First-principles data

- diamond cubic silicon, pair made of the hydrogen interstitial and a gold substitutional (H$_\text{i}$–Au$_\text{Si}$), charge 0, spin 1, about Cs symmetry, nucleus: Si with 4 Si at 2.36 Å, 5.97 Å from the atom with the most spin, mean of 2 alike: r²SCAN on HSE06 geometries (remark: the ground state is unsure) spin density integrated over the atom's Voronoi cell 0.036 electrons
- 4H-silicon carbide, pair made of the hydrogen interstitial and phosphorus on the carbon site (H$_\text{i}$–P$_\text{C}$), 4H polytype, charge +1, spin 1/2, on the hexagonal site of C, about Cs symmetry, nucleus: C with 4 Si at 1.86 to 1.90 Å, 4.8 Å from the atom with the most spin: r²SCAN on HSE06 geometries (remark: this charge is never the stable one) spin density integrated over the atom's Voronoi cell 0.028 electrons
- monoclinic hafnium dioxide, pair made of fluorine on the oxygen site and aluminum on the hafnium site (F$_\text{O}$–Al$_\text{Hf}$), charge +1, spin 1/2, on the O site with 3 Hf at a mean 2.08 Å, about C1 symmetry, nucleus: Hf with 7 O at 2.02 to 2.28 Å, 2.12 Å from the atom with the most spin: r²SCAN on HSE06 geometries (remark: a lower, rearranged state exists) spin density integrated over the atom's Voronoi cell -0.013 electrons
- alpha-quartz silicon dioxide (space group P3$_2$21, trigonal), fluorine interstitial (F$_\text{i}$), charge 0, spin 1/2, about C1 symmetry, nucleus: Si with 4 O at 1.61 to 1.62 Å, 6.52 Å from the atom with the most spin: HSE06 hybrid DFT spin density integrated over the atom's Voronoi cell 0.000 electrons